DFT results

ωB97M-V//ωB97X-D3(BJ) gives the gas-phase dissociative ionization e⁻ + PdCl2(PMe3) → PdCl(PMe3) + Cl⁺ + 2 e⁻ (remark: not checked against measurements) a thermodynamic threshold energy at 0 K of 16.18 eV. PBE0-D3(BJ)//ωB97X-D3(BJ) predicts that O-atom loss on electron ionization of gaseous NbO2F (products: NbOF⁺ + O + 2 e⁻) (remark: not checked against measurements) has a thermodynamic threshold energy at 0 K of 14.62 eV. ωB97M-V//ωB97X-D3(BJ) predicts that the gas-phase dissociative ionization e⁻ + RuCp(SiH3)(CO)2 → RuCp(SiH3)(CO)⁺ + CO + 2 e⁻ (remark: not checked against measurements) has a thermodynamic threshold energy at 0 K of 8.99 eV. PBE0-D3(BJ)//ωB97X-D3(BJ) predicts that dissociative electron attachment to gas-phase CF3CF=CH2 forming CF3CCH2⁻ + F (parent molecule: 2,3,3,3-tetrafluoropropene) (remark: not checked against measurements) has a thermodynamic threshold energy at 0 K of 3.44 eV. ωB97M-V//ωB97X-D3(BJ) gives the gas-phase dissociative ionization e⁻ + Hf(NH2)3(NMe2) → Hf(NH2)3⁺ + NMe2 + 2 e⁻ (remark: not checked against measurements) a thermodynamic threshold energy at 0 K of 9.83 eV. ωB97M-V//ωB97X-D3(BJ) predicts that the gas-phase dissociative ionization e⁻ + Ir(Me-amd)(cod) → Ir(Me-amd) + cod⁺ + 2 e⁻ (Me-amd: N,N'-dimethylacetamidinato, cod: 1,5-cyclooctadiene) (remark: not checked against measurements) has a thermodynamic threshold energy at 0 K of 13.43 eV. r2SCAN-D4//ωB97X-D3(BJ) gives Cl atom elimination from CClBrI upon gas-phase electron capture to leave the CBrI⁻ anion (remark: not checked against measurements) a thermodynamic threshold energy at 0 K of 0.92 eV. B2GP-PLYP-D3(BJ)//ωB97X-D3(BJ) gives Cl-atom loss on electron ionization of gaseous ZrCl3(OAc) (products: ZrCl2(OAc)⁺ + Cl + 2 e⁻) (remark: not checked against measurements) a thermodynamic threshold energy at 0 K of 11.47 eV. r2SCAN-D4//ωB97X-D3(BJ) gives dissociative electron attachment to gas-phase MgH(OH) yielding H⁻ and Mg(OH) (remark: not checked against measurements) a thermodynamic threshold energy at 0 K of 2.15 eV. r2SCAN-D4//ωB97X-D3(BJ) gives the gas-phase dissociative ionization e⁻ + InCl2(OMe) → InCl2 + OCH3⁺ (rearranged) + 2 e⁻ (remark: not checked against measurements) a thermodynamic threshold energy at 0 K of 10.07 eV. B2GP-PLYP-D3(BJ)//ωB97X-D3(BJ) predicts that the gas-phase dissociative electron attachment e⁻ + Si(nPr)Cl → Si(nPr)⁻ + Cl (remark: not checked against measurements) has a thermodynamic threshold energy at 0 K of 3.66 eV. r2SCAN-D4//ωB97X-D3(BJ) gives the gas-phase ion-pair formation e⁻ + AlMe(NHtBu) → Al(NHtBu)⁺ + CH3⁻ + e⁻ (remark: not checked against measurements) a thermodynamic threshold energy at 0 K of 9.44 eV. CCSD(T)//ωB97X-D3(BJ) predicts that the gas-phase dissociative electron attachment e⁻ + TaCl(OH) → Ta(OH)⁻ + Cl (remark: not checked against measurements; a ground state's spin is unsure) has a thermodynamic threshold energy at 0 K of 4.57 eV. ωB97M-V//ωB97X-D3(BJ) gives the appearance of I⁺ from gaseous InCl2I under electron impact (co-products: InCl2 + 2 e⁻) (remark: not checked against measurements) a thermodynamic threshold energy at 0 K of 12.89 eV. r2SCAN-D4//ωB97X-D3(BJ) gives the gas-phase dissociative electron attachment e⁻ + ReMe4 → ReMe3⁻ + CH3 (remark: not checked against measurements) a thermodynamic threshold energy at 0 K of 2.26 eV. PBE0-D3(BJ)//ωB97X-D3(BJ) predicts that the appearance of H⁺ from gaseous MoO2H under electron impact (co-products: MoO2 + 2 e⁻) (remark: not checked against measurements) has a thermodynamic threshold energy at 0 K of 16.56 eV. CCSD(T)//ωB97X-D3(BJ) gives the gas-phase electron-impact dissociative ionization e + TiCl(NH2)3 → TiCl(NH2)2⁺ + NH2 + 2e (remark: not checked against measurements; some of this molecule's thresholds have a large triples correction) a thermodynamic threshold energy at 0 K of 10.91 eV. r2SCAN-D4//ωB97X-D3(BJ) gives the gas-phase dissociative electron attachment e⁻ + MoOCl(NMe2) → MoCl(NMe2)⁻ + O (remark: not checked against measurements; a ground state's spin is unsure) a thermodynamic threshold energy at 0 K of 5.62 eV. r2SCAN-D4//ωB97X-D3(BJ) predicts that the gas-phase dissociative ionization e⁻ + TaF(NH2) → Ta(NH2) + F⁺ + 2 e⁻ (remark: not checked against measurements; a ground state's spin is unsure) has a thermodynamic threshold energy at 0 K of 24.17 eV. PBE0-D3(BJ)//ωB97X-D3(BJ) gives the gas-phase ion-pair formation e⁻ + HfFCl2 → HfCl2⁺ + F⁻ + e⁻ (remark: not checked against measurements) a thermodynamic threshold energy at 0 K of 10.94 eV. PBE0-D3(BJ)//ωB97X-D3(BJ) gives the gas-phase ion-pair formation e⁻ + RuF(CO)4 → Ru(CO)4⁺ + F⁻ + e⁻ (remark: not checked against measurements) a thermodynamic threshold energy at 0 K of 7.65 eV. r2SCAN-D4//ωB97X-D3(BJ) gives the gas-phase ion-pair formation e⁻ + ZnH(hmds) → Zn(hmds)⁺ + H⁻ + e⁻ (hmds: bis(trimethylsilyl)amido) (remark: not checked against measurements) a thermodynamic threshold energy at 0 K of 10.04 eV. r2SCAN-D4//ωB97X-D3(BJ) gives the formation of the InCl2⁺/F⁻ ion pair in electron collisions with free InFCl2 molecules (remark: not checked against measurements) a thermodynamic threshold energy at 0 K of 9.36 eV. PBE0-D3(BJ)//ωB97X-D3(BJ) gives I-atom loss on electron ionization of gaseous LaI3 (products: LaI2⁺ + I + 2 e⁻) (remark: not checked against measurements; includes a large, rough spin-orbit shift) a thermodynamic threshold energy at 0 K of 9.78 eV. ωB97M-V//ωB97X-D3(BJ) gives the NH2⁻ + WF4 fragmentation channel in DEA to gaseous WF4(NH2) (remark: not checked against measurements) a thermodynamic threshold energy at 0 K of 2.88 eV. CCSD(T)//ωB97X-D3(BJ) gives the appearance of H⁺ from gaseous TiHCl2 under electron impact (co-products: TiCl2 + 2 e⁻) (remark: not checked against measurements) a thermodynamic threshold energy at 0 K of 16.11 eV. B2GP-PLYP-D3(BJ)//ωB97X-D3(BJ) predicts that the gas-phase dissociative electron attachment e⁻ + SeMe(CF3) → SeMe⁻ + CF3 (remark: not checked against measurements) has a thermodynamic threshold energy at 0 K of 1.01 eV. ωB97M-V//ωB97X-D3(BJ) gives the gas-phase dissociative electron attachment e⁻ + RhH(chd) → Rh(chd)⁻ + H (chd: 1,3-cyclohexadiene) (remark: not checked against measurements) a thermodynamic threshold energy at 0 K of 2.66 eV. CCSD(T)//ωB97X-D3(BJ) gives dissociative attachment of a free electron to an isolated AuO molecule producing Au and O⁻ (remark: not checked against measurements; includes a large, rough spin-orbit shift) a thermodynamic threshold energy at 0 K of 0.79 eV. ωB97M-V//ωB97X-D3(BJ) predicts that the gas-phase ion-pair formation e⁻ + GeCl3(NEtMe) → GeCl2(NEtMe)⁺ + Cl⁻ + e⁻ (remark: not checked against measurements) has a thermodynamic threshold energy at 0 K of 7.50 eV. B2GP-PLYP-D3(BJ)//ωB97X-D3(BJ) predicts that the gas-phase dissociative ionization e⁻ + BuPO3H2 → CH3CH2CH2CH2P(O)OH + OH⁺ + 2 e⁻ (parent molecule: butylphosphonic acid) (remark: not checked against measurements) has a thermodynamic threshold energy at 0 K of 17.96 eV. r2SCAN-D4//ωB97X-D3(BJ) predicts that the polar dissociation of an isolated CF3CH2CH3 molecule to CF3CH2⁻ and CH3⁺ by electron impact (parent molecule: 1,1,1-trifluoropropane) (remark: not checked against measurements) has a thermodynamic threshold energy at 0 K of 12.45 eV.